Computed values

At the r2SCAN level, NiRhIO6 in P-31c shows an abs(m_spin) on Ni (SOC) of 1.67 μ_B.